When ordered SnSe0.75Te0.25 (space group Pm) is calculated with HSE, the calculated band gap is 0.8 eV. We ran GGA-PBEsol on Ti3Ga4 (space group Immm) (+1% uniaxial strain along [100]) and found that its volume is 16 Å³ per atom. We ran r2SCAN+rVV10 on Fe3MnPtNi7 (space group Pmmm) and found that its formation energy is -0.2 eV per atom. We ran rVV10 on C4Br4S3 (space group P-1) (at 2 GPa) and found that its calculated band gap is 0.9 eV. We ran PET-OMat-S (machine-learned potential) on MnFe4Co4Ni (space group P4mm) (remark: without LO-TO splitting) and found that its highest zone-center phonon is 294 cm⁻¹. We ran GGA-PBEsol on Ta2MnPd9 (space group I4/mmm) (under uniaxial strain of +1.2% in the [100] direction) (remark: not the ground state) and found that its magnetic moment is 0.4 μB per atom. We ran GGA-PBEsol on V5Fe (space group Cmmm) and found that its bulk modulus is 219 GPa. We ran HSE on ordered Hf0.5Zr0.5B2 (space group P6/mmm) (-1% biaxial strain parallel to (10-10)) and found that its calculated band gap is 0.0 eV.